DFT results

Cu₂HgSSiTe₃ (Cm), p-type carriers | HSE06 + spin-orbit coupling | Seebeck coefficient at 300 K (doping 1e+18 per cm³): 367 μV/K | Seebeck coefficient at 300 K (doping 1e+19 per cm³): 186 μV/K | Seebeck coefficient at 300 K (doping 1e+20 per cm³): 72 μV/K | Seebeck coefficient at 300 K (doping 1e+21 per cm³): 42 μV/K
In₂MoO₆ (P4₂/mnm), p-type carriers | r2SCAN + spin-orbit coupling (remark: The undoped crystal's own electrons and holes change the coefficient by 10 μV/K or more up to 10¹⁸ per cm³ at 900 K, and the second set's often at heavier doping and lower temperature too. Those values hang on the gap, and on giving electrons and holes the same relaxation time. r2SCAN usually makes a gap too narrow. HSE06 gives these bands a gap of 2.32 eV) | Seebeck coefficient at 300 K (doping 1e+18 per cm³): 583 μV/K | Seebeck coefficient at 300 K (doping 1e+19 per cm³): 386 μV/K | Seebeck coefficient at 300 K (doping 1e+20 per cm³): 198 μV/K | Seebeck coefficient at 300 K (doping 1e+21 per cm³): 59 μV/K
CsNdO₂ (P6₃/mmc), p-type carriers | HSE06 | Seebeck coefficient at 300 K (doping 1e+18 per cm³): 715 μV/K | Seebeck coefficient at 300 K (doping 1e+19 per cm³): 518 μV/K | Seebeck coefficient at 300 K (doping 1e+20 per cm³): 333 μV/K | Seebeck coefficient at 300 K (doping 1e+21 per cm³): 184 μV/K
Na4SnO3 (Cc), electrons | r2SCAN + spin-orbit coupling | Seebeck coefficient at 300 K (doping 1e+18 per cm³): -583 μV/K | Seebeck coefficient at 300 K (doping 1e+19 per cm³): -385 μV/K | Seebeck coefficient at 300 K (doping 1e+20 per cm³): -188 μV/K | Seebeck coefficient at 300 K (doping 1e+21 per cm³): -40 μV/K
Ag₂GeSTe₂ (Cmc2₁), p-type carriers | r2SCAN + spin-orbit coupling (remark: The undoped crystal's own electrons and holes change the coefficient by 10 μV/K or more up to 10¹⁸ per cm³ at 300 K, up to 10¹⁹ at 600 K and up to 10²⁰ at 900 K, and the second set's often at heavier doping and lower temperature too. Those values, of which some even have their sign reversed, hang on the gap, and on giving electrons and holes the same relaxation time. r2SCAN usually makes a gap too narrow. HSE06 gives these bands a gap of 0.62 eV) | Seebeck coefficient at 300 K (doping 1e+18 per cm³): 427 μV/K | Seebeck coefficient at 300 K (doping 1e+19 per cm³): 348 μV/K | Seebeck coefficient at 300 K (doping 1e+20 per cm³): 160 μV/K | Seebeck coefficient at 300 K (doping 1e+21 per cm³): 49 μV/K
HfO₃Sn (R3̄), p-type carriers | r2SCAN + spin-orbit coupling | Seebeck coefficient at 300 K (doping 1e+18 per cm³): 420 μV/K | Seebeck coefficient at 300 K (doping 1e+19 per cm³): 228 μV/K | Seebeck coefficient at 300 K (doping 1e+20 per cm³): 78 μV/K
SrAg2GeSeS3 (P1), holes | r2SCAN + spin-orbit coupling (remark: The undoped crystal's own electrons and holes change the coefficient by 10 μV/K or more up to 10¹⁸ per cm³ at 900 K, and the second set's often at heavier doping and lower temperature too. Those values hang on the gap, and on giving electrons and holes the same relaxation time. r2SCAN usually makes a gap too narrow. HSE06 gives these bands a gap of 1.25 eV) | Seebeck coefficient at 300 K (doping 1e+18 per cm³): 394 μV/K | Seebeck coefficient at 300 K (doping 1e+19 per cm³): 204 μV/K | Seebeck coefficient at 300 K (doping 1e+20 per cm³): 65 μV/K
ZnAlPSe (R3m), holes | r2SCAN + spin-orbit coupling | Seebeck coefficient at 300 K (doping 1e+18 per cm³): 509 μV/K | Seebeck coefficient at 300 K (doping 1e+19 per cm³): 318 μV/K | Seebeck coefficient at 300 K (doping 1e+20 per cm³): 158 μV/K | Seebeck coefficient at 300 K (doping 1e+21 per cm³): 61 μV/K
Hg₃MgS₄ (P4̄3m), electron carriers | r2SCAN + spin-orbit coupling (remark: The undoped crystal's own electrons and holes change the coefficient by 10 μV/K or more up to 10¹⁸ per cm³ at 900 K, and the second set's often at heavier doping and lower temperature too. Those values hang on the gap, and on giving electrons and holes the same relaxation time. r2SCAN usually makes a gap too narrow. HSE06 gives these bands a gap of 1.36 eV) | Seebeck coefficient at 300 K (doping 1e+18 per cm³): -219 μV/K | Seebeck coefficient at 300 K (doping 1e+19 per cm³): -76 μV/K | Seebeck coefficient at 300 K (doping 1e+20 per cm³): -24 μV/K
C₆H₁₂MgO₁₄P₂ (P1̄), electron carriers | HSE06 + spin-orbit coupling | Seebeck coefficient at 300 K (doping 1e+18 per cm³): -675 μV/K | Seebeck coefficient at 300 K (doping 1e+19 per cm³): -476 μV/K | Seebeck coefficient at 300 K (doping 1e+20 per cm³): -277 μV/K | Seebeck coefficient at 300 K (doping 1e+21 per cm³): -80 μV/K
Ge₂S₃Se (Cm), electron carriers | HSE06 + spin-orbit coupling | Seebeck coefficient at 300 K (doping 1e+18 per cm³): -423 μV/K | Seebeck coefficient at 300 K (doping 1e+19 per cm³): -230 μV/K | Seebeck coefficient at 300 K (doping 1e+20 per cm³): -79 μV/K | Seebeck coefficient at 300 K (doping 1e+21 per cm³): -36 μV/K
BeCu₂GeTe₄ (I4̄), electron carriers | r2SCAN + spin-orbit coupling (remark: The undoped crystal's own electrons and holes change the coefficient by 10 μV/K or more up to 10¹⁹ per cm³ at 300 K, up to 10¹⁹ at 600 K and up to 10²⁰ at 900 K, and the second set's often at heavier doping and lower temperature too. Those values hang on the gap, and on giving electrons and holes the same relaxation time. r2SCAN usually makes a gap too narrow. HSE06 gives these bands a gap of 0.52 eV) | Seebeck coefficient at 300 K (doping 1e+18 per cm³): -70 μV/K | Seebeck coefficient at 300 K (doping 1e+19 per cm³): -151 μV/K | Seebeck coefficient at 300 K (doping 1e+20 per cm³): -68 μV/K | Seebeck coefficient at 300 K (doping 1e+21 per cm³): -32 μV/K
CNdRh₃ (Pm3̄m), electron carriers | r2SCAN + spin-orbit coupling (remark: The undoped crystal's own electrons and holes change the coefficient by 10 μV/K or more up to 10²¹ per cm³ at 300 K, up to 10²¹ at 600 K and up to 10²¹ at 900 K, and the second set's often at heavier doping and lower temperature too. Those values hang on the overlap, and on giving electrons and holes the same relaxation time. r2SCAN can close a real gap. In the DFT code and without spin-orbit coupling, HSE06 gives these bands no gap) | Seebeck coefficient at 300 K (doping 1e+18 per cm³): -7 μV/K | Seebeck coefficient at 300 K (doping 1e+19 per cm³): -7 μV/K | Seebeck coefficient at 300 K (doping 1e+20 per cm³): -7 μV/K | Seebeck coefficient at 300 K (doping 1e+21 per cm³): -7 μV/K
ZB AsIn, p-type carriers | HSE06 + spin-orbit coupling | Seebeck coefficient at 300 K (doping 1e+18 per cm³): 436 μV/K | Seebeck coefficient at 300 K (doping 1e+19 per cm³): 244 μV/K | Seebeck coefficient at 300 K (doping 1e+20 per cm³): 95 μV/K | Seebeck coefficient at 300 K (doping 1e+21 per cm³): 38 μV/K
vacancy-ordered double perovskite Br₆Rb₂Ti, p-type carriers | r2SCAN + spin-orbit coupling | Seebeck coefficient at 300 K (doping 1e+18 per cm³): 627 μV/K | Seebeck coefficient at 300 K (doping 1e+19 per cm³): 430 μV/K | Seebeck coefficient at 300 K (doping 1e+20 per cm³): 245 μV/K | Seebeck coefficient at 300 K (doping 1e+21 per cm³): 104 μV/K
CdMg₃S₄ (P4̄3m), electron carriers | HSE06 + spin-orbit coupling | Seebeck coefficient at 300 K (doping 1e+18 per cm³): -317 μV/K | Seebeck coefficient at 300 K (doping 1e+19 per cm³): -138 μV/K | Seebeck coefficient at 300 K (doping 1e+20 per cm³): -37 μV/K
B₆O₁₃Zn₄ (I4̄3m), p-type carriers | r2SCAN + spin-orbit coupling | Seebeck coefficient at 300 K (doping 1e+18 per cm³): 791 μV/K | Seebeck coefficient at 300 K (doping 1e+19 per cm³): 593 μV/K | Seebeck coefficient at 300 K (doping 1e+20 per cm³): 395 μV/K | Seebeck coefficient at 300 K (doping 1e+21 per cm³): 197 μV/K
pre-perovskite PbTiO3 (I4/m), holes | HSE06 + spin-orbit coupling | Seebeck coefficient at 300 K (doping 1e+18 per cm³): 512 μV/K | Seebeck coefficient at 300 K (doping 1e+19 per cm³): 316 μV/K | Seebeck coefficient at 300 K (doping 1e+20 per cm³): 143 μV/K | Seebeck coefficient at 300 K (doping 1e+21 per cm³): 84 μV/K
SnYbZn (P6₃mc), p-type carriers | r2SCAN + spin-orbit coupling (remark: The undoped crystal's own electrons and holes change the coefficient by 10 μV/K or more up to 10²¹ per cm³ at 300 K, up to 10²¹ at 600 K and up to 10²¹ at 900 K, and the second set's often at heavier doping and lower temperature too. Those values, of which some even have their sign reversed, hang on the overlap, and on giving electrons and holes the same relaxation time. r2SCAN can close a real gap) | Seebeck coefficient at 300 K (doping 1e+18 per cm³): -58 μV/K | Seebeck coefficient at 300 K (doping 1e+19 per cm³): -58 μV/K | Seebeck coefficient at 300 K (doping 1e+20 per cm³): -59 μV/K | Seebeck coefficient at 300 K (doping 1e+21 per cm³): -68 μV/K
Nb₃PbS₆ (P6₃/mcm), electron carriers | HSE06 + spin-orbit coupling | Seebeck coefficient at 300 K (doping 1e+18 per cm³): 12 μV/K | Seebeck coefficient at 300 K (doping 1e+19 per cm³): 12 μV/K | Seebeck coefficient at 300 K (doping 1e+20 per cm³): 12 μV/K | Seebeck coefficient at 300 K (doping 1e+21 per cm³): 16 μV/K
S₃Sn₂ (P2₁/m), electron carriers | r2SCAN + spin-orbit coupling (remark: The undoped crystal's own electrons and holes change the coefficient by 10 μV/K or more up to 10¹⁸ per cm³ at 600 K and up to 10¹⁹ at 900 K, and the second set's often at heavier doping and lower temperature too. Those values hang on the gap, and on giving electrons and holes the same relaxation time. r2SCAN usually makes a gap too narrow. HSE06 gives these bands a gap of 0.95 eV) | Seebeck coefficient at 300 K (doping 1e+18 per cm³): -490 μV/K | Seebeck coefficient at 300 K (doping 1e+19 per cm³): -298 μV/K | Seebeck coefficient at 300 K (doping 1e+20 per cm³): -137 μV/K | Seebeck coefficient at 300 K (doping 1e+21 per cm³): -51 μV/K
Au₅O₂Rb₇ (Immm), p-type carriers | r2SCAN + spin-orbit coupling (remark: The undoped crystal's own electrons and holes change the coefficient by 10 μV/K or more up to 10¹⁸ per cm³ at 600 K and up to 10²⁰ at 900 K, and the second set's often at heavier doping and lower temperature too. Those values, of which some even have their sign reversed, hang on the gap, and on giving electrons and holes the same relaxation time. r2SCAN usually makes a gap too narrow) | Seebeck coefficient at 300 K (doping 1e+18 per cm³): 656 μV/K | Seebeck coefficient at 300 K (doping 1e+19 per cm³): 458 μV/K | Seebeck coefficient at 300 K (doping 1e+20 per cm³): 259 μV/K | Seebeck coefficient at 300 K (doping 1e+21 per cm³): 61 μV/K
B₃InO₉Sr₃ (R3̄), p-type carriers | HSE06 + spin-orbit coupling (remark: The holes are so heavy that they may hop rather than move in bands, which the calculation assumes) | Seebeck coefficient at 300 K (doping 1e+18 per cm³): 820 μV/K | Seebeck coefficient at 300 K (doping 1e+19 per cm³): 621 μV/K | Seebeck coefficient at 300 K (doping 1e+20 per cm³): 423 μV/K | Seebeck coefficient at 300 K (doping 1e+21 per cm³): 220 μV/K
Ag₃As₂InO₈ (C2/m), p-type carriers | HSE06 + spin-orbit coupling | Seebeck coefficient at 300 K (doping 1e+18 per cm³): 709 μV/K | Seebeck coefficient at 300 K (doping 1e+19 per cm³): 511 μV/K | Seebeck coefficient at 300 K (doping 1e+20 per cm³): 314 μV/K | Seebeck coefficient at 300 K (doping 1e+21 per cm³): 133 μV/K
AlCuTe₂ (I4̄2d), p-type carriers | r2SCAN + spin-orbit coupling | Seebeck coefficient at 300 K (doping 1e+18 per cm³): 448 μV/K | Seebeck coefficient at 300 K (doping 1e+19 per cm³): 262 μV/K | Seebeck coefficient at 300 K (doping 1e+20 per cm³): 112 μV/K | Seebeck coefficient at 300 K (doping 1e+21 per cm³): 40 μV/K
bixbyite Dy₂O₃, electron carriers | r2SCAN + spin-orbit coupling | Seebeck coefficient at 300 K (doping 1e+18 per cm³): -403 μV/K | Seebeck coefficient at 300 K (doping 1e+19 per cm³): -212 μV/K | Seebeck coefficient at 300 K (doping 1e+20 per cm³): -68 μV/K
In2Ga3As3S3 (Pmm2), holes | HSE06 + spin-orbit coupling | Seebeck coefficient at 300 K (doping 1e+18 per cm³): 432 μV/K | Seebeck coefficient at 300 K (doping 1e+19 per cm³): 233 μV/K | Seebeck coefficient at 300 K (doping 1e+20 per cm³): 49 μV/K | Seebeck coefficient at 300 K (doping 1e+21 per cm³): 49 μV/K
SSr₂Te (R3̄m), p-type carriers | HSE06 + spin-orbit coupling | Seebeck coefficient at 300 K (doping 1e+18 per cm³): 405 μV/K | Seebeck coefficient at 300 K (doping 1e+19 per cm³): 216 μV/K | Seebeck coefficient at 300 K (doping 1e+20 per cm³): 78 μV/K | Seebeck coefficient at 300 K (doping 1e+21 per cm³): 30 μV/K
As₄Ca₅ (Cmce), p-type carriers | HSE06 + spin-orbit coupling | Seebeck coefficient at 300 K (doping 1e+18 per cm³): 453 μV/K | Seebeck coefficient at 300 K (doping 1e+19 per cm³): 259 μV/K | Seebeck coefficient at 300 K (doping 1e+20 per cm³): 94 μV/K | Seebeck coefficient at 300 K (doping 1e+21 per cm³): 29 μV/K
Al4SiO8 (C2/m), holes | HSE06 + spin-orbit coupling (remark: The holes are so heavy that they may hop rather than move in bands, which the calculation assumes) | Seebeck coefficient at 300 K (doping 1e+18 per cm³): 712 μV/K | Seebeck coefficient at 300 K (doping 1e+19 per cm³): 514 μV/K | Seebeck coefficient at 300 K (doping 1e+20 per cm³): 316 μV/K | Seebeck coefficient at 300 K (doping 1e+21 per cm³): 124 μV/K
AlF3 (Pm-3m), electrons | r2SCAN + spin-orbit coupling | Seebeck coefficient at 300 K (doping 1e+18 per cm³): -421 μV/K | Seebeck coefficient at 300 K (doping 1e+19 per cm³): -229 μV/K | Seebeck coefficient at 300 K (doping 1e+20 per cm³): -77 μV/K
Cs₃F₇Si (P4/mbm), electron carriers | HSE06 + spin-orbit coupling | Seebeck coefficient at 300 K (doping 1e+18 per cm³): -390 μV/K | Seebeck coefficient at 300 K (doping 1e+19 per cm³): -200 μV/K | Seebeck coefficient at 300 K (doping 1e+20 per cm³): -61 μV/K